First-principles data

Q: What does rev-vdW-DF2 give for the reaction Ru(CH2CHCHCH2)(PhEt)* + O* → Ru(CH2CHCHCH2)* + cyclo[C(CH2CH3)CH(O)CHCHCHCH]* on Ru(10-11) (PhEt: ethylbenzene) (remark: a lower path, on which other bonds change too, may exist; further bonds break past the saddle)?
A: The TS Ru···C distance (bond cleavage) is 5.00 Å, the TS C···O distance (bond formation) is 1.79 Å, the ν_imag of the transition state (magnitude, slab frozen) is 486 1/cm, the net Bader charge of the adsorbate at the transition state is -0.98 e and the zero-point energy contribution to the forward activation barrier is -0.03 eV.